{"formula": "cubic strontium nitride hydride (Sr2NH)", "sg": "#227", "xc": "PET-OMAD-S (machine-learned potential)", "speed of sound (longitudinal, polycrystalline) [km/s]": 4.834, "transverse sound velocity v_t of the polycrystalline aggregate [km/s]": 3.035, "Θ_D (elastic) [K]": 372.2}
{"formula": "RhCuAg7", "sg": "Imm2", "xc": "DFT (PBEsol)", "speed of sound (longitudinal, polycrystalline) [km/s]": 4.152, "transverse sound velocity v_t of the polycrystalline aggregate [km/s]": 1.884, "Θ_D (elastic) [K]": 252.5}
{"formula": "half-Heusler CdNaAs", "xc": "PET-MAD-S 1.6 (machine-learned potential)", "speed of sound (longitudinal, polycrystalline) [km/s]": 3.976, "transverse sound velocity v_t of the polycrystalline aggregate [km/s]": 2.291, "Θ_D (elastic) [K]": 265.6}
{"formula": "Ti2VPt", "sg": "Ama2", "xc": "HSE06 hybrid DFT", "speed of sound (longitudinal, polycrystalline) [km/s]": 5.795, "transverse sound velocity v_t of the polycrystalline aggregate [km/s]": 3.106, "Θ_D (elastic) [K]": 419.4}
{"formula": "triclinic ordered Mg0.4Zn0.6S0.2Se0.8", "sg": "#1", "xc": "DFT (PBEsol)", "speed of sound (longitudinal, polycrystalline) [km/s]": 4.585, "transverse sound velocity v_t of the polycrystalline aggregate [km/s]": 2.290, "Θ_D (elastic) [K]": 268.4}
{"formula": "trigonal Rh-Co-Al compound Rh2CoAl", "sg": "#156", "xc": "DFT (PBEsol)", "speed of sound (longitudinal, polycrystalline) [km/s]": 6.293, "transverse sound velocity v_t of the polycrystalline aggregate [km/s]": 3.506, "Θ_D (elastic) [K]": 497.7}
{"formula": "Na2LiRh3S6", "sg": "R-3", "xc": "SOGGA", "speed of sound (longitudinal, polycrystalline) [km/s]": 5.247, "transverse sound velocity v_t of the polycrystalline aggregate [km/s]": 2.873, "Θ_D (elastic) [K]": 372.8}
{"formula": "orthorhombic Al3PAsSb", "sg": "#20", "xc": "DFT (PBEsol)", "speed of sound (longitudinal, polycrystalline) [km/s]": 5.760, "transverse sound velocity v_t of the polycrystalline aggregate [km/s]": 3.219, "Θ_D (elastic) [K]": 370.3}
{"formula": "Al3Ga3P5As", "sg": "P1", "xc": "r2SCAN meta-GGA", "speed of sound (longitudinal, polycrystalline) [km/s]": 6.738, "transverse sound velocity v_t of the polycrystalline aggregate [km/s]": 3.912, "Θ_D (elastic) [K]": 469.9}
{"formula": "BaSrIn2P2", "sg": "Imma", "xc": "r2SCAN meta-GGA", "speed of sound (longitudinal, polycrystalline) [km/s]": 3.728, "transverse sound velocity v_t of the polycrystalline aggregate [km/s]": 2.172, "Θ_D (elastic) [K]": 227.8}
{"formula": "Mn2SbVO6", "sg": "P21/c", "xc": "DFT (PBEsol)", "remark": "not the ground state", "speed of sound (longitudinal, polycrystalline) [km/s]": 6.936, "transverse sound velocity v_t of the polycrystalline aggregate [km/s]": 3.509, "Θ_D (elastic) [K]": 532.1}
{"formula": "L12 FeNi3", "sg": "Pm-3m", "xc": "r2SCAN meta-GGA", "speed of sound (longitudinal, polycrystalline) [km/s]": 6.263, "transverse sound velocity v_t of the polycrystalline aggregate [km/s]": 3.419, "Θ_D (elastic) [K]": 512.8, "lab value": "FeNi3 (phase not stated): Debye temperature = 400 K (calorimetric, approximate value, specific heat)"}
{"formula": "CaTi2In2Ga2", "sg": "Imm2", "xc": "HSE06 hybrid DFT", "speed of sound (longitudinal, polycrystalline) [km/s]": 4.869, "transverse sound velocity v_t of the polycrystalline aggregate [km/s]": 2.778, "Θ_D (elastic) [K]": 338.3}
{"formula": "monoclinic sodium vanadium bromide Na3VBr6", "sg": "#5", "xc": "DFT (PBEsol)", "speed of sound (longitudinal, polycrystalline) [km/s]": 2.438, "transverse sound velocity v_t of the polycrystalline aggregate [km/s]": 1.413, "Θ_D (elastic) [K]": 152.6}
{"formula": "RuAgCu2", "sg": "P3m1", "xc": "DFT (PBEsol)", "speed of sound (longitudinal, polycrystalline) [km/s]": 4.998, "transverse sound velocity v_t of the polycrystalline aggregate [km/s]": 2.348, "Θ_D (elastic) [K]": 331.7}
{"formula": "monoclinic Fe-Ir-Rh compound FeIr4Rh3", "sg": "#12", "xc": "DFT (PBEsol)", "speed of sound (longitudinal, polycrystalline) [km/s]": 5.602, "transverse sound velocity v_t of the polycrystalline aggregate [km/s]": 3.130, "Θ_D (elastic) [K]": 434.9}
{"formula": "Nb3V3CoRh", "sg": "R3", "xc": "DFT (PBEsol)", "speed of sound (longitudinal, polycrystalline) [km/s]": 6.360, "transverse sound velocity v_t of the polycrystalline aggregate [km/s]": 3.329, "Θ_D (elastic) [K]": 455.1}
{"formula": "cubic Ca-Mg-Ga compound CaMgGa2", "sg": "#225", "xc": "PET-OMAD-S (machine-learned potential)", "speed of sound (longitudinal, polycrystalline) [km/s]": 4.059, "transverse sound velocity v_t of the polycrystalline aggregate [km/s]": 2.131, "Θ_D (elastic) [K]": 259.6}
{"formula": "cubic Sc-Hf-Ir-Pd compound ScHfIrPd", "sg": "#216", "xc": "PET-OMat-S (machine-learned potential)", "speed of sound (longitudinal, polycrystalline) [km/s]": 4.152, "transverse sound velocity v_t of the polycrystalline aggregate [km/s]": 1.813, "Θ_D (elastic) [K]": 233.8}
{"formula": "Hf2NbIr9", "sg": "P-3m1", "xc": "DFT (PBEsol)", "speed of sound (longitudinal, polycrystalline) [km/s]": 5.315, "transverse sound velocity v_t of the polycrystalline aggregate [km/s]": 3.051, "Θ_D (elastic) [K]": 409.8}
{"formula": "monoclinic CoZnTe2O6", "sg": "#14", "xc": "PBE0", "speed of sound (longitudinal, polycrystalline) [km/s]": 4.851, "transverse sound velocity v_t of the polycrystalline aggregate [km/s]": 2.759, "Θ_D (elastic) [K]": 396.9}
{"formula": "cubic cesium palladium hydride Cs2PdH6", "sg": "#225", "xc": "DFT (PBEsol)", "speed of sound (longitudinal, polycrystalline) [km/s]": 2.411, "transverse sound velocity v_t of the polycrystalline aggregate [km/s]": 1.241, "Θ_D (elastic) [K]": 154.1}
{"formula": "MnB3", "sg": "C2/m", "xc": "DFT (PBEsol)", "speed of sound (longitudinal, polycrystalline) [km/s]": 9.977, "transverse sound velocity v_t of the polycrystalline aggregate [km/s]": 5.745, "Θ_D (elastic) [K]": 981.8}
{"formula": "monoclinic Mn-Rh-Pt compound MnRh3Pt", "sg": "#11", "xc": "r2SCAN meta-GGA", "remark": "not the ground state", "speed of sound (longitudinal, polycrystalline) [km/s]": 5.303, "transverse sound velocity v_t of the polycrystalline aggregate [km/s]": 2.907, "Θ_D (elastic) [K]": 399.2}
{"formula": "monoclinic AlGa2In3P4Sb2", "sg": "#8", "xc": "PET-MAD-S 1.6 (machine-learned potential)", "speed of sound (longitudinal, polycrystalline) [km/s]": 4.631, "transverse sound velocity v_t of the polycrystalline aggregate [km/s]": 2.578, "Θ_D (elastic) [K]": 289.2}
{"formula": "monoclinic Mn2ScYCSi2", "sg": "#8", "xc": "DFT (PBEsol)", "speed of sound (longitudinal, polycrystalline) [km/s]": 6.915, "transverse sound velocity v_t of the polycrystalline aggregate [km/s]": 3.796, "Θ_D (elastic) [K]": 517.3}
{"formula": "cubic Nb-Mn-Ru-Ir compound NbMnRuIr", "sg": "#216", "xc": "SevenNet-l3i5 (machine-learned potential)", "speed of sound (longitudinal, polycrystalline) [km/s]": 4.882, "transverse sound velocity v_t of the polycrystalline aggregate [km/s]": 1.690, "Θ_D (elastic) [K]": 230.9}
{"formula": "tetragonal Nb-V-Fe compound NbVFe2", "sg": "#123", "xc": "DFT (PBEsol)", "speed of sound (longitudinal, polycrystalline) [km/s]": 6.490, "transverse sound velocity v_t of the polycrystalline aggregate [km/s]": 3.202, "Θ_D (elastic) [K]": 461.6}
{"formula": "Pt4NiAl2Co3", "sg": "Amm2", "xc": "r2SCAN meta-GGA", "speed of sound (longitudinal, polycrystalline) [km/s]": 4.804, "transverse sound velocity v_t of the polycrystalline aggregate [km/s]": 2.475, "Θ_D (elastic) [K]": 348.5}
{"formula": "cubic Sr-Mg-Sn compound Sr2MgSn", "sg": "#225", "xc": "DFT (PBEsol)", "speed of sound (longitudinal, polycrystalline) [km/s]": 3.550, "transverse sound velocity v_t of the polycrystalline aggregate [km/s]": 2.043, "Θ_D (elastic) [K]": 212.2}
{"formula": "monoclinic calcium hafnium tin nitride Ca3Hf2SnN6", "sg": "#12", "xc": "DFT (PBEsol)", "speed of sound (longitudinal, polycrystalline) [km/s]": 6.691, "transverse sound velocity v_t of the polycrystalline aggregate [km/s]": 4.018, "Θ_D (elastic) [K]": 564.8}
{"formula": "trigonal ordered Zr0.25Ti0.75Pd3", "sg": "#164", "xc": "DFT (PBEsol)", "speed of sound (longitudinal, polycrystalline) [km/s]": 5.601, "transverse sound velocity v_t of the polycrystalline aggregate [km/s]": 3.014, "Θ_D (elastic) [K]": 408.3}